{"formula": "Sn4As3", "sg": "R-3m", "xc": "B3LYP", "remark": "the same as without the splitting, since it is a metal in B3LYP", "maximum phonon frequency at Γ with the non-analytical term correction [cm⁻¹]": 175}
{"formula": "trigonal ZrLi2F6", "xc": "BLYP", "maximum phonon frequency at Γ with the non-analytical term correction [cm⁻¹]": 591}
{"formula": "9R-RuBaO3", "xc": "HSEsol", "maximum phonon frequency at Γ with the non-analytical term correction [cm⁻¹]": 788}
{"formula": "TiN", "xc": "LAK", "remark": "the same as without the splitting, since it is a metal in LAK", "maximum phonon frequency at Γ with the non-analytical term correction [cm⁻¹]": 523}
{"formula": "PtSe2", "sg": "P-3m1", "xc": "vdW-DF3-opt2", "remark": "the same as without the splitting, since it is a metal in vdW-DF3-opt2", "maximum phonon frequency at Γ with the non-analytical term correction [cm⁻¹]": 213}
{"formula": "gamma-CuI", "xc": "BLYP", "maximum phonon frequency at Γ with the non-analytical term correction [cm⁻¹]": 120, "ω_LO(q → 0) [cm⁻¹]": 120, "measured": "zone-centre LO phonon 147 cm⁻¹ (zinc blende, 190 K, Raman)"}
{"formula": "rock-salt EuSe", "sg": "Fm-3m", "xc": "vdW-DF2", "remark": "the same as without the splitting, since it is a metal in vdW-DF2", "maximum phonon frequency at Γ with the non-analytical term correction [cm⁻¹]": 118, "measured": "zone-centre LO phonon 176 cm⁻¹ (cubic, 4.2 K, Raman scattering)"}
{"formula": "scheelite-type MoSrO4", "sg": "I4_1/a", "xc": "PBE", "maximum phonon frequency at Γ with the non-analytical term correction [cm⁻¹]": 884}
{"formula": "rock-salt EuS", "sg": "Fm-3m", "xc": "rev-vdW-DF2", "remark": "the same as without the splitting, since it is a metal in rev-vdW-DF2", "maximum phonon frequency at Γ with the non-analytical term correction [cm⁻¹]": 213, "measured": "zone-centre LO phonon 266 cm⁻¹ (300 K)"}
{"formula": "rock-salt RbF", "sg": "Fm-3m", "xc": "B3LYP", "maximum phonon frequency at Γ with the non-analytical term correction [cm⁻¹]": 259, "ω_LO(q → 0) [cm⁻¹]": 259, "measured": "zone-centre LO phonon 286 cm⁻¹ (NaCl structure, 80 K, inelastic neutron scattering)"}
{"formula": "CuBa2TeO6", "sg": "C2/m", "xc": "r2SCAN+D4", "remark": "with HSE06's ε∞", "maximum phonon frequency at Γ with the non-analytical term correction [cm⁻¹]": 728}
{"formula": "Ge", "xc": "HSEsol", "maximum phonon frequency at Γ with the non-analytical term correction [cm⁻¹]": 307, "measured": "zone-centre LO phonon 37.3 meV"}
{"formula": "hexagonal MgB2", "xc": "r2SCAN, harmonic", "remark": "the same as without the splitting, since it is a metal in r²SCAN", "maximum phonon frequency at Γ with the non-analytical term correction [cm⁻¹]": 709}
{"formula": "Al2ZnO4 spinel", "sg": "Fd-3m", "xc": "PBE", "maximum phonon frequency at Γ with the non-analytical term correction [cm⁻¹]": 787}
{"formula": "stannite-type SnZnCu2Se4", "xc": "rVV10", "remark": "the same as without the splitting, since it is a metal in rVV10", "maximum phonon frequency at Γ with the non-analytical term correction [cm⁻¹]": 208}
{"formula": "pyrochlore Ti2Y2O7", "xc": "RPBE", "maximum phonon frequency at Γ with the non-analytical term correction [cm⁻¹]": 732}
{"formula": "V3LiO8", "sg": "P2_1/m", "xc": "r2SCAN+D3", "maximum phonon frequency at Γ with the non-analytical term correction [cm⁻¹]": 1069}
{"formula": "c-BP", "xc": "BLYP", "maximum phonon frequency at Γ with the non-analytical term correction [cm⁻¹]": 778, "ω_LO(q → 0) [cm⁻¹]": 778, "measured": "zone-centre LO phonon 829 cm⁻¹ (zincblende)"}
{"formula": "chalcopyrite ZnGeP2", "xc": "r2SCAN, harmonic", "maximum phonon frequency at Γ with the non-analytical term correction [cm⁻¹]": 401}
{"formula": "molybdite (MoO3)", "xc": "B3LYP", "remark": "it relaxed far from the starting structure", "maximum phonon frequency at Γ with the non-analytical term correction [cm⁻¹]": 1074}
{"formula": "AlTi2C MAX phase", "xc": "r2SCAN0", "remark": "the same as without the splitting, since it is a metal in r²SCAN0", "maximum phonon frequency at Γ with the non-analytical term correction [cm⁻¹]": 671}
{"formula": "RbFeMo2O8", "sg": "P-3m1", "xc": "PBE+D3", "remark": "D3 may have made this false", "maximum phonon frequency at Γ with the non-analytical term correction [cm⁻¹]": 934}
{"formula": "ZrSiS", "sg": "P4/nmm", "xc": "RPBE", "remark": "the same as without the splitting, since it is a metal in RPBE", "maximum phonon frequency at Γ with the non-analytical term correction [cm⁻¹]": 334}
{"formula": "scheelite YLiF4", "xc": "LDA", "maximum phonon frequency at Γ with the non-analytical term correction [cm⁻¹]": 605}